Within r²SCAN, the Be_B-O_N complex in c-BN (charge state 0) is found to have a 3-atom average of the B net atomic charge (Bader) at 2.0 Å from the defect center of 2.23 e, a 3-atom average of the N net atomic charge (Bader) at 2.1 Å from the defect center of -2.25 e, a 2-atom average of the N net atomic charge (Bader) at 2.7 Å from the defect center of -2.19 e, a 3-atom average of the N net atomic charge (Bader) at 3.2 Å from the defect center of -2.20 e and a 3-atom average of the B net atomic charge (Bader) at 3.2 Å from the defect center of 2.20 e.